{"formula": "Pr3Re2O10", "sg": "C2/m", "xc": "r²SCAN+rVV10", "formation energy per atom [eV per atom]": -2.85}
{"formula": "Y3C", "sg": "#71", "xc": "optB86b-vdW", "formation energy per atom [eV per atom]": -0.22}
{"formula": "HgIn2Se3", "sg": "#160", "xc": "r²SCAN+rVV10", "formation energy per atom [eV per atom]": -0.43}
{"formula": "Ca7ZnSc16Se32", "sg": "#12", "xc": "HSEsol", "formation energy per atom [eV per atom]": -1.97}
{"formula": "Rb4BeP2", "sg": "#166", "xc": "r²SCAN+rVV10", "formation energy per atom [eV per atom]": -0.49}
{"formula": "NaSr2Ta3O9", "sg": "#164", "xc": "r²SCAN+rVV10", "formation energy per atom [eV per atom]": -3.12}
{"formula": "Ti2Si2O7", "sg": "C2/m", "xc": "r2SCAN", "formation energy per atom [eV per atom]": -3.05}
{"formula": "CuSi2Sb3", "sg": "#9", "xc": "r2SCAN", "formation energy per atom [eV per atom]": 0.13}
{"formula": "RuIr7", "sg": "#225", "xc": "r2SCAN", "formation energy per atom [eV per atom]": -0.03}
{"formula": "Fe2S3", "sg": "Cc", "xc": "r²SCAN+rVV10", "formation energy per atom [eV per atom]": -0.45}
{"formula": "ordered BaW0.875Mo0.125N3", "sg": "#1", "xc": "HSE06", "formation energy per atom [eV per atom]": -0.59}
{"formula": "CrTi2O6", "sg": "C2/m", "xc": "r²SCAN+U", "formation energy per atom [eV per atom]": -2.81}
{"formula": "Sc31SbO32(O2)16", "sg": "#8", "xc": "r2SCAN", "formation energy per atom [eV per atom]": -3.06}
{"formula": "CsSnSe3", "sg": "#2", "xc": "r²SCAN+rVV10", "formation energy per atom [eV per atom]": -0.82}
{"formula": "TiNbSbO6", "sg": "#14", "xc": "r2SCAN", "formation energy per atom [eV per atom]": -2.63}
{"formula": "GaAlTeO6", "sg": "P42nm", "xc": "r²SCAN+rVV10", "formation energy per atom [eV per atom]": -2.11}